{"formula": "fluorinated rutile SnO2(110) surface with F coverage of 9.3 nm⁻²", "case": "top Sn atom (originally bonded to 5 O and 1 F) carrying 1 CH3 (the surface has 1 F fewer), 1.29 nm² surface cell", "xc": "r2SCAN+rVV10", "remark": "a state may be metastable; sensitive to the slab's thickness", "Bader charge on Sn [e]": 2.31, "total Bader charge of the ligands [e]": -0.19, "outward displacement of the Sn atom [Å]": 0.12, "shortest Sn–surface bond length [Å]": 2.13, "remaining surface coordination of the Sn atom, ligands excluded": 5}